Compound  Space group  System  Functional  Remark  Result
Pd(100) surface carrying 19.8 adsorbed chlorine atoms per nm², with no termination before adsorption  -  A = 1.21 nm² per surface cell  r2SCAN+rVV10  a rebuilt layer, which a real surface needn't reach; from a provisional projection; its electronic state is in doubt; r2SCAN+rVV10's magnetism here may be an artefact  bond-averaged Cl-Pd ICOHP for added Cl atoms with Pd coordination number 2 -2.39 eV; ICOBI bond index of the Cl–Pd bonds, averaged over added Cl with Pd coordination number 2 0.40
solid In2(C2H6NO)2(Et)4 (C2H6NO has SMILES NCC[O-])  -  molecular solid, P21/c, 2 f.u. per primitive cell, assumed isostructural with the aluminum analogue  PBE0-D4//rev-vdW-DF2  the same calculation in rev-vdW-DF2 missed its lab check on differences between like compounds; melting and decomposition are ignored; this method overstates metal-organics' vapor pressures, on average over tenfold  base-10 logarithm of the vapor pressure in Pa at 25 °C -2.1; base-10 logarithm of the vapor pressure in Pa at 75 °C 0.8; base-10 logarithm of the vapor pressure in Pa at 125 °C 2.9; base-10 logarithm of the vapor pressure in Pa at 175 °C 4.5; temperature giving 1 Torr saturation vapor pressure over the solid 379 K
H-decorated regular Ge-Ge bond near the Ge(001)/nitrided GeO₂ interface  -  Ge side of interface 2, d = 1.1 Å  DFT (r2SCAN)  one site in one model; a metastable level in HSE06; the passivant doesn't stay bonded at the defect; the defect moves or rebonds away from this site; its depth differs with its charge; the same calculation in HSE06 missed its lab check  Fermi energy relative to the Ge VBM at which charge states 0 and -1 are equally stable 0.13 eV
amorphous ternary oxide containing gallium and zinc in a mole ratio of 5 to 1  -  O atom (bonded to 3 Ga at 1.78 to 1.92 Å), no defects, quench #5  DFT (r2SCAN)  such values missed their lab check; a learned potential made the glass  nuclear quadrupole coupling constant C_Q of ¹⁷O 4.51 MHz; quadrupolar asymmetry parameter η_Q 0.33
the reaction Ru(acac)* + H* → Ru* + Hacac* on Al/Ru-terminated RuAl(110)  -  Hacac: acetylacetone (enol), acac: acetylacetonate  rev-vdW-DF2  this method puts whole depositions too far uphill  reaction energy relative to isolated adsorbed species, without coadsorbate interactions 0.75 eV
amorphous ternary oxide containing indium and zinc in a mole ratio of 1 to 5  -  In atom (bonded to 5 O; to 6 O without the defect; 2.64 Å from the defect) at an O vacancy holding one H (charge +1; as H on metal; the missing O was bonded to 1 In and 3 Zn; nearest metals Zn at 2.0 Å, Zn at 2.2 Å, In at 2.6 Å, Zn at 2.7 Å and Zn at 3.2 Å)  LAK on r2SCAN geometries  such values missed their lab check, which had only other elements; a learned potential made the glass  ¹¹⁵In nuclear quadrupole coupling constant (C_Q) 281 MHz
gas-phase reaction WCp2H2 → WCpH2 + Cp  -  -  a collision-limit estimate on PBE0-D3(BJ)  not checked against measurements; a ground state's spin is unsure  log₁₀ of the upper-bound high-pressure-limit rate coefficient in s⁻¹ at 200 °C -34.3; log₁₀ of the upper-bound high-pressure-limit rate coefficient in s⁻¹ at 300 °C -24.3; log₁₀ of the upper-bound high-pressure-limit rate coefficient in s⁻¹ at 400 °C -17.2
o-hafnium dioxide  Pca2₁  Sc(Hf)-Si(Hf) pair, charge 0, spin 1/2, about C1 symmetry, nucleus: O with 3 Hf at 2.01 to 2.22 Å, 2.77 Å from the atom with the most spin  r2SCAN on HSE06 geometries  a lower, rearranged state exists; the electron may be partly the host's own; in a test radical the isotropic part was over 25% off the all-electron value  isotropic hyperfine interaction with the oxygen-17 nucleus -8.75 MHz; anisotropic ¹⁷O hyperfine coupling constant b (A∥ = a + 2b) -6.94 MHz
Al₄Sb₃As  P4̄3m  F(As), ordered structure, atoms exchanged with the bulk elements  hybrid DFT (HSE06)  not checked against measurements  energy of defect formation with the Fermi level at the gap centre -0.89 eV; most stable charge state with the Fermi level at midgap 0.00 e; E_f(q = +2, E_F = E_VBM) -1.82 eV; E_f(q = 0, E_F = E_VBM) -0.89 eV; E_f(q = -2, E_F = E_VBM) 1.51 eV
tetragonal strontium titanium oxide  I4/mcm  W(Ti), total magnetic moment 0 μB for q = +2 and 1 μB for q = +1  DFT (r2SCAN)  one charge would lose its carrier to a band; depends on the cell's size; may include a distortion of the host itself; this method missed its lab check  transition level ε(2+/+) measured from the VBM 2.41 eV; transition level ε(2+/+) measured down from the CBM -0.11 eV
SiH₂I₂* dissociating to SiH₂I* and I* on δ-Ni₂Si(100) (b < a < c), Ni-terminated and precovered with 22.9 Ni/nm²  -  lateral cell area: 1.05 nm²  RPBE//rev-vdW-DF2  the saddle is mainly another motion than the bond's breaking; further bonds break past the saddle  transition-state energy referenced to the vapour-phase reactant -0.15 eV
the gas-phase protolysis W((CH3)3CN)2(N(CH3)2)2 + CH3OH → W((CH3)3CN)2(N(CH3)2)(CH3O) + HN(CH3)2  -  -  r2SCAN-D4//ωB97X-D3(BJ)  the same calculation in ωB97M-V missed its lab check on activation energies  ΔH‡(298 K) relative to separated reactants on the singlet surface -4.2 kJ mol⁻¹
4H-carborundum  -  B(C)-Va(Si) pair, hexagonal (h) Si site and quasicubic (k) C site, spin moment 1 μB (q = 0) and 2 μB (q = -1), metastable at q = 0  hybrid DFT (HSE06)  the same atoms are lower as another defect; may be a broken-symmetry spin state; such barriers missed their lab check, and real ones can be far lower  Marcus hole-capture barrier, q = -1 0.61 eV
diamond-cubic germanium  Fd3̄m  C(Ge)-C(Ge) pair, total magnetic moment 1 μB for q = -1 and 0 μB for q = -2  hybrid DFT (HSE06)  the spin is unsure; the pair isn't bound at some charges  transition level ε(−/2−) measured from the VBM 0.64 eV; transition level ε(−/2−) measured down from the CBM 0.15 eV
amorphous phase of Nb₂O₅  -  reaction Nb-O + HBr → Nb-Br + H-O of one molecule with one Nb-O bond, attack on the Nb of one NbO6 unit, at a 2.15 Å bond selected for a low-lying product, leaving O shared by 3 Nb at 100° and 103° to that bond  PBE0-D3(BJ) on r2SCAN+rVV10 geometries  the same calculation in r2SCAN+rVV10 missed its lab check on reaction energies; a learned potential made the glass; other bonds change too; the search is unsure in glasses with a metal; the molecule splits at another bond first; the attacked bond doesn't fully break  ΔE_rxn (vs. free molecule + empty glass, negative = favourable) -0.87 eV
amorphous ternary oxide containing indium and zinc in a mole ratio of 1 to 2  -  O atom (bonded to 3 In and 1 Zn; 3.09 Å from the defect) at an O vacancy (charge 0; the missing O was bonded to 1 In and 3 Zn; nearest metals Zn at 1.7 Å, Zn at 1.8 Å, In at 2.2 Å, Zn at 2.7 Å and In at 3.0 Å)  DFT (r2SCAN)  such values missed their lab check; a learned potential made the glass; it may ionize in a larger cell; includes a lasting rearrangement of the glass  nuclear quadrupole coupling constant C_Q of ¹⁷O -2.79 MHz; quadrupolar asymmetry parameter η_Q 0.67
aqueous-phase reaction between SiF₃(NHBH₂) and H₂O forming BH₂(NH₂) and SiF₃(OH)  -  undissociated solutes at 1 mol L⁻¹ in pure water, no explicit solvent molecules  LC-ωPBE-D3(BJ)/SMD//B3LYP-D4  checked against only a few measurements  Gibbs free energy of reaction at 25 °C -53.2 kJ mol⁻¹
h-boron nitride  P6₃/mmc  Mg(B), at the measured lattice, charge 0, spin 1/2, about C1 symmetry, nucleus: B with 3 N at 1.39 to 1.47 Å, 3.02 Å from the atom with the most spin  DD-PBE0 on HSE06 geometries  -  isotropic ¹¹B hyperfine coupling constant -6.08 MHz; A_dip(¹¹B) (A∥ = A_iso + 2A_dip) 1.09 MHz; e²qQ/h for ¹¹B 3.78 MHz; Voronoi spin population of the atom -0.001 electrons
gas-phase reaction between CrO₂Cl₂ and BCl₃ yielding the addition product CrO(BCl₂O)Cl₃  -  -  r2SCAN-D4//ωB97X-D3(BJ)  not checked against measurements  ΔH_r(T = 298 K) 31.2 kJ mol⁻¹
an extra Be atom in amorphous Ti38B25N37  -  relaxed from the largest voids, mean over sites  DFT (r2SCAN)  a learned potential made the glass  m_Be at the local minimum 0 Bohr magnetons; relaxed NN distance around Be 1.66 Å
Al₂La  Fd3̄m  chemical (antisite) disorder, LRO parameter 0.01, ordered = 1, random = 0  LDA on PBEsol geometries  the lattice partly rebuilt itself on relaxing; a cell changed shape, which a film might not allow; not fully relaxed  N(E_F) 0.64 states/(eV atom); excess energy per atom over the defect-free crystal 0.254 eV/atom
monoclinic zirconium oxide  P2₁/c  C(O)-Y(Zr) pair, charge +2, at a 3-fold site of O, C1 symmetry, local vibrational mode: the highest of 2, mainly a stretch of O-C  HSE06 at r2SCAN's lattice  its lab check passed, but had no case like this  ω_harm 1125 cm-1
Ni(iPr-amd)2 adsorbed on Al/Ni-terminated NiAl(110) precovered with 3.0 C2H5 per nm²  -  1.64 nm² cell, iPr-amd: N,N'-diisopropylacetamidinate  RPBE//rev-vdW-DF2  the same calculation in rev-vdW-DF2 missed its lab check on clean surfaces  binding energy to the surface (negative if bound) 2.93 eV; ΔE_ads relative to the clean surface (positive = weaker adsorption) 1.93 eV
amorphous oxide with a metal composition of In:Ga:Zn = 3:1:1  -  In atom (bonded to 6 O; 3.47 Å from the defect) at an O vacancy (charge 0; the missing O was bonded to 1 In and 2 Ga; nearest metals In at 1.4 Å, Ga at 1.8 Å, Ga at 2.3 Å, In at 3.5 Å and In at 3.5 Å)  LAK on r2SCAN geometries  such values missed their lab check, which had only other elements; a learned potential made the glass; it may ionize in a larger cell  ¹¹⁵In nuclear quadrupole coupling constant (C_Q) 121 MHz
interstitial hydrogen in amorphous indium zinc oxide (In:Zn = 2:1)  -  N = 168 atoms, sample 5, E_F − E_CBM = 0, with respect to ½H₂  HISS  a learned potential made the glass; not checked against measurements; includes a lasting rearrangement of the glass  formation energy at the energetically preferred site for a hydroxyl beside a pair of trapped electrons, net charge -1 0.28 eV
sinoite (disilicon dinitride oxide)  -  N(O)-Va(O) pair, ground-state structure at each charge state q  DFT (r2SCAN)  its two charges lie on unlike sites or axes; not checked against measurements  transition level ε(+/0) measured from the VBM 1.17 eV; pressure coefficient of the (+1/0) charge transition level with respect to the valence band edge -85 meV/GPa; d[E_C − ε(+1/0)]/dP 151 meV/GPa
amorphous ternary oxide containing gallium and zinc in a mole ratio of 2 to 1  -  O atom (bonded to 1 Ga and 3 Zn; 2.39 Å from the defect) at interstitial H (charge -1; as H on metal; nearest metals Ga at 1.7 Å, Ga at 1.8 Å, Zn at 2.7 Å, Zn at 3.0 Å and Ga at 3.1 Å)  HSE06 on r2SCAN geometries  such values missed their lab check; a learned potential made the glass; usually not the lowest form at this charge  nuclear quadrupole coupling constant C_Q of ¹⁷O 2.13 MHz
reaction AlH(Cp)* → Al(Cp)* + H* on Al/Cu-terminated θ-CuAl2(101)  -  -  harmonic transition-state theory on rev-vdW-DF2  this method missed its lab check on barriers; no saddle, as the path falls straight to the products  log10 of the forward rate coefficient in s⁻¹ at 200 °C 10.6; log10 of the forward rate coefficient in s⁻¹ at 300 °C 11.0; log10 of the forward rate coefficient in s⁻¹ at 400 °C 11.3; log10 of the site-normalized backward rate constant in s⁻¹ at unit coverages, 300 °C 9.2
amorphous InGaZnO₄ quenched at 3 K/ps  -  O atom (bonded to 2 In and 1 Zn; to 2 In and 2 Zn without the defect; 3.69 Å from the defect) at an O vacancy with one H 3.6 Å away (charge -1; as H on metal; the missing O was bonded to 2 In and 1 Zn; the metals nearest to the vacant site are Zn at 1.4 Å, Ga at 1.5 Å, In at 2.4 Å, Zn at 2.9 Å and Zn at 3.5 Å)  DFT (r2SCAN)  such values missed their lab check; a learned potential made the glass; metals trap two of the electrons, and in HSE06 such forms are almost never as stable as charge +1; the sign means little, as η is near 1  nuclear quadrupole coupling constant C_Q of ¹⁷O -3.08 MHz; quadrupolar asymmetry parameter η_Q 0.97
α-aluminium oxide  R3̄c  La(Al)-Zr(Al) pair, charge +2, spin 1/2, about C1 symmetry, nucleus: O with 4 Al at 1.88 to 2.24 Å and 1 O at 2.09 Å, with the most spin  DD-PBE0 on HSE06 geometries  -  isotropic hyperfine interaction with the oxygen-17 nucleus -65.8 MHz; anisotropic ¹⁷O hyperfine coupling constant b (A∥ = a + 2b) -90.9 MHz; e²qQ/h for ¹⁷O -9.16 MHz; Voronoi spin population of the atom 0.551 electrons
C on Si's site near the interface of nitrided SiO2 on the polar faces of 4H-SiC  -  0.9 Å into the amorphous SiO2 from interface 2, the C face, (000-1), of 4H-SiC against nitrided SiO2, at a site bonded to 1 C + 3 O  DFT (r2SCAN)  one site in one model; shallow levels aren't counted; includes a wider rearrangement of the stack  charge state stable throughout the bandgap of 4H-SiC 0.00 e
alpha-quartz silicon dioxide  P3₂21  Ge(Si)-Kᵢ pair, charge 0, spin 1/2, about C1 symmetry, nucleus: O with 1 Si at 1.59 Å and 1 Ge at 1.84 Å, 1.84 Å from the atom with the most spin  r2SCAN on HSE06 geometries  this charge is never the stable one; in a test radical the isotropic part was over 25% off the all-electron value  isotropic hyperfine interaction with the oxygen-17 nucleus -141 MHz; anisotropic ¹⁷O hyperfine coupling constant b (A∥ = a + 2b) -28.4 MHz